Simulation summary

IrCuN4 (Cmmm) | DFT-PBEsol | softest optical mode frequency at q = 0 (negative if unstable) -55.58 1/cm
rhombohedral Mg2AgO6Cl (R3) | SevenNet-l3i5 (machine-learned potential) (remark: doubtful: it relaxed to a cell whose proportions differ from the given one's by over 8%) | softest optical mode frequency at q = 0 (negative if unstable) -59.53 1/cm
tetragonal TaIr3Al2 (P4/mmm) | DFT-PBEsol | softest optical mode frequency at q = 0 (negative if unstable) 90.91 1/cm
cubic TiMn4In (F-43m) | PET-OMat-S (machine-learned potential) | softest optical mode frequency at q = 0 (negative if unstable) 128.3 1/cm
orthorhombic Nb4Pt3Rh (Pmmm) | DFT-PBEsol | softest optical mode frequency at q = 0 (negative if unstable) 99.24 1/cm
trigonal In4NPAs2 (P3m1) | GFN1-xTB (tight binding) | softest optical mode frequency at q = 0 (negative if unstable) 16.86 1/cm
monoclinic Cd6SSeTe4 (Cm) | DFT-r2SCAN | softest optical mode frequency at q = 0 (negative if unstable) 26.48 1/cm
tetragonal Mn3Pt5 (P4/mmm) | DFT-PBEsol (remark: not the ground state) | softest optical mode frequency at q = 0 (negative if unstable) 47.84 1/cm
CoPt6Ni5 (Cmmm) | PET-OMat-S (machine-learned potential) | softest optical mode frequency at q = 0 (negative if unstable) 77.06 1/cm
cubic Sc3Ga (Pm-3m) | SevenNet-0 (machine-learned potential) | softest optical mode frequency at q = 0 (negative if unstable) 92.29 1/cm
monoclinic La4SnSbTe2 (P2/m) | MACE-MPA-0 (machine-learned potential) | softest optical mode frequency at q = 0 (negative if unstable) 54.83 1/cm
trigonal TlNiGaF6 (P312) | DFT-PBEsol | softest optical mode frequency at q = 0 (negative if unstable) 53.24 1/cm
trigonal Be4CdS5 (P3m1) | SevenNet-0 (machine-learned potential) | softest optical mode frequency at q = 0 (negative if unstable) 27.31 1/cm
tetragonal ordered Hf0.5Zr0.5C (P4/mmm) | DFT-r2SCAN | softest optical mode frequency at q = 0 (negative if unstable) 179.7 1/cm
rhombohedral CClN (R3m) | rVV10 | softest optical mode frequency at q = 0 (negative if unstable) 136.1 1/cm
cubic V2MoFe (Fm-3m) | DFT-PBEsol | softest optical mode frequency at q = 0 (negative if unstable) 228.2 1/cm
UAu2 (P6/mmm) | DFT (LDA) (remark: not the ground state) | softest optical mode frequency at q = 0 (negative if unstable) 70.97 1/cm
trigonal RbCuAlF6 (P312) | SevenNet-l3i5 (machine-learned potential) | softest optical mode frequency at q = 0 (negative if unstable) -107.2 1/cm
tetragonal CdSn2S3 (I4/mmm) | MACE-MPA-0 (machine-learned potential) | softest optical mode frequency at q = 0 (negative if unstable) -54.61 1/cm
orthorhombic TiVGe2Si2 (F222) | DFT-PBEsol | softest optical mode frequency at q = 0 (negative if unstable) 117.4 1/cm
tetragonal TiNi2Al (P4/mmm) | DFT (LDA) | softest optical mode frequency at q = 0 (negative if unstable) 150.3 1/cm
rhombohedral ordered Mg0.25Hg0.75Se (R3m) | PET-OMAD-S (machine-learned potential) | softest optical mode frequency at q = 0 (negative if unstable) 16.95 1/cm
tetragonal LaCoZn6 (P4/mmm) | DFT-PBEsol (remark: not the ground state) | softest optical mode frequency at q = 0 (negative if unstable) 41.94 1/cm
cubic AgRa2ReO6 (Fm-3m) | PET-MAD-S 1.6 (machine-learned potential) | softest optical mode frequency at q = 0 (negative if unstable) -84.10 1/cm
TiNiAgAl (F-43m) | PET-OMat-S (machine-learned potential) | softest optical mode frequency at q = 0 (negative if unstable) 160.7 1/cm
C10H10Cl2CdN6O2 (P-1), at 3 GPa | rVV10 | softest optical mode frequency at q = 0 (negative if unstable) 28.25 1/cm
V2Pb (I4/mmm) | DFT-PBEsol | softest optical mode frequency at q = 0 (negative if unstable) 144.8 1/cm
RaAgSF (P4/nmm) | PET-MAD-S 1.6 (machine-learned potential) | softest optical mode frequency at q = 0 (negative if unstable) 40.01 1/cm
orthorhombic HRhS2 (Pmn2_1) | PET-MAD-S 1.6+D3(BJ) (machine-learned potential) | softest optical mode frequency at q = 0 (negative if unstable) 103.9 1/cm
tetragonal HgF (I4/mmm), external pressure of 1 GPa | vdW-DF-cx | softest optical mode frequency at q = 0 (negative if unstable) 33.21 1/cm
monoclinic PbHg5Se6 (C2/m) | DFT-PBEsol | softest optical mode frequency at q = 0 (negative if unstable) 23.50 1/cm
monoclinic C14H12F4At2N2 (P2_1/c) | rVV10 | softest optical mode frequency at q = 0 (negative if unstable) -77.96 1/cm